DFT results

compound, space group, case, method, result
"alpha-AlF3 (01-12), 6-fold coordinated site", -, "top Al atom (originally bonded to 6 F) carrying 1 TMEDA (TMEDA = tetramethylethylenediamine), surface unit cell of 1.92 nm²", r2SCAN+rVV10, atomic charge of Al from Bader analysis 2.64 e; combined Bader charge of the ligands 0.14 e; outward displacement of the Al atom -0.02 Å; shortest bond distance from the Al atom to the surface 1.77 Å; residual coordination number of the Al atom to the surface 5
MgZnO2, "Pmc2_1, #26", "Al_{i}, atomically ordered alloy", r2SCAN, "Q_Bader(Al), q = +3 2.56 e; Q_Bader(Al), q = +1 2.52 e"